When Sr2CaBiO6 [P21/c, no. 14] is calculated with r2SCAN meta-GGA, the electronic density of states at the Fermi level N(E_F) is 0.48 per eV per atom.
We ran r2SCAN+rVV10 on KCu2HfBr8 [P-1] and found that its abs(m_spin) on Cu (SOC) is 0.30 Bohr magnetons.
When La2MgRh5B2 [P4/mbm, no. 127] is calculated with r2SCAN meta-GGA, the average interband contribution to Im(ε) in the 800–2500 nm range is 30.
When C26H24Br2CuN4O8 [P-1, no. 2] is calculated with HSE06 hybrid DFT, the calculated bandgap is 3.6 eV.
We ran r2SCAN meta-GGA on Ti4Nb4Rh [I4/mmm, no. 139] and found that its unscreened free-carrier plasma energy ħω_p is 3.89 eV, its lowest bare plasma energy over all polarisations is 3.04 eV, its lowest plasmon excitation energy is 10.36 eV, its localised surface plasmon Q factor (−ε_1/ε_2) for 633 nm light is 0.29, its solar absorptance α_s (opaque) is 34 % and its fraction of daylight transmitted by a 10-nm-thick film is 18 %.
When Sr2PtAu3Sn4 [P-4m2, no. 115] is calculated with r2SCAN meta-GGA, the electronic density of states at the Fermi level N(E_F) is 0.44 per eV per atom.
When CaRh2O4 [Fd-3m] is calculated with r2SCAN meta-GGA, the Ca-site V_zz is 0.00 ×10²¹ V/m², the Rh-site V_zz is -1.26 ×10²¹ V/m², the asymmetry parameter η of the Rh EFG tensor is 0.00, the O-site V_zz is -5.66 ×10²¹ V/m², the asymmetry parameter η of the O EFG tensor is 0.00 and the O NQCC (absolute value) is 3.51 MHz.
When BaAg10Zn2 [Fmmm] is calculated with r2SCAN meta-GGA, the distance between the nearest silver and zinc atoms is 2.69 Å, the closest Ag–Ag contact distance is 2.70 Å and the distance between the nearest barium and silver atoms is 3.40 Å.
We ran r2SCAN meta-GGA on FrLi(NH2)2 [P6222, no. 180] and found that its per-atom electron population of the occupied N(2p) states is 4.5, its centroid of the occupied N 2p PDOS (E_VBM = 0) is -2.54 eV, its per-atom electron population of the occupied H(1s) states is 0.5 and its centroid of the occupied H 1s PDOS (E_VBM = 0) is -5.71 eV.
When BaCd2AsP [P3m1] is calculated with r2SCAN+rVV10, the convex hull distance ΔE_hull is 3 meV/atom, the energy of cohesion is 3.07 eV/atom and the volumetric mass density is 5.91 g/cm3.
When BaPbGeO4 [P212121] is calculated with r2SCAN meta-GGA, the ΔH_f is -2.1 eV/atom.
We ran r2SCAN meta-GGA on TaNb2Mn [P4/mmm, no. 123] and found that its volume is 17 A^3/atom.
When Hf4Co3Ni [R-3m, no. 166] is calculated with r2SCAN meta-GGA, the μ_0M is 0.18 T and the electron spin polarisation at ε_F is 11 %.
We ran r2SCAN meta-GGA on La3In2Ga4 [C2/m, no. 12] and found that its electronic density of states at the Fermi level N(E_F) is 0.43 per eV per atom.
When IrHCl6 [C2/m, no. 12] is calculated with r2SCAN+rVV10, the average Bader volume of Ir is 13.5 Å3, the average Bader volume of H is 2.4 Å3 and the average Bader volume of Cl is 26.1 Å3.
We ran r2SCAN meta-GGA on ScMg2Pt3 [P4/mmm] and found that its distance between the nearest magnesium and platinum atoms is 2.74 Å and its distance between the nearest scandium and platinum atoms is 2.79 Å.
When Sc3CoRh2 [P4/mmm, no. 123] is calculated with r2SCAN meta-GGA, the ε_1 at 633 nm is -2.6 and the imaginary permittivity ε″ at 633 nm is 12.
When Ni4PtGa3 [Pmma, no. 51] is calculated with r2SCAN meta-GGA, the Ni 3d projected DOS at the Fermi level (states/eV per Ni atom) is 0.69, the Pt 5d projected DOS at the Fermi level (states/eV per Pt atom) is 0.45, the Ga 4s projected DOS at the Fermi level (states/eV per Ga atom) is 0.040 and the Ga 4p projected DOS at the Fermi level (states/eV per Ga atom) is 0.25.
We ran r2SCAN meta-GGA on Y2Ni4In3 [Cmce, no. 64] and found that its interband contribution to ε_2 at 0.5 eV is 85, its interband contribution to ε_2 at 0.75 eV is 43, its interband contribution to ε_2 at 1 eV is 27, its interband contribution to ε_2 at 1.25 eV is 26, its interband contribution to ε_2 at 1.5 eV is 23 and its interband contribution to ε_2 at 2 eV is 15.
We ran r2SCAN+rVV10 on HgOsBr6 [C2/c, no. 15] and found that its [10−1] hole mass is 0.60 m₀, its m_h* at 20° from [101] is 3.2 m₀ and its hole effective mass along the b axis is 5.9 m₀.
We ran r2SCAN+rVV10 on ZrSnPo [P4/nmm] and found that its Zr 4d projected DOS at the Fermi level (states/eV per Zr atom) is 0.40, its Sn 5s projected DOS at the Fermi level (states/eV per Sn atom) is 0.011, its Sn 5p projected DOS at the Fermi level (states/eV per Sn atom) is 0.068 and its Po 6p projected DOS at the Fermi level (states/eV per Po atom) is 0.040.
When Rb2CdSnO4 [I-4, no. 82] is calculated with r2SCAN meta-GGA, the density of states effective mass for electrons is 0.37 m₀, the effective density of states in the conduction band at 300 K is 5.8e+18 cm⁻³, the energy separation to the next conduction band is 3.98 eV, the effective mass of holes is 3.0 m₀, the hole DOS effective mass is 2.9 m₀ and the effective density of states in the valence band at 300 K is 1.3e+20 cm⁻³.
When Rb4OsN3 [P-1, no. 2] is calculated with r2SCAN+rVV10 shifted to the HSE06 gap, the n(0) is 2.10, the optical permittivity ε_opt is 4.40, the real part of the complex refractive index at 589 nm is 1.93, the long-wavelength Δn is 0.202, the optical anisotropy Δn (589 nm) is 0.445 and the energy at which direct absorption first reaches 1 per micrometre is 1.24 eV.
We ran r2SCAN meta-GGA on CaCuAuSi2 [I-4m2, no. 119] and found that its modulus of rigidity (G) is 51.3 GPa, its Young's modulus (Y) is 132 GPa, its Poisson's ratio is 0.29, its volumetric mass density is 6.79 g/cm3, its bulk modulus is 102 GPa and its elastic anisotropy index Aᵁ is 0.35.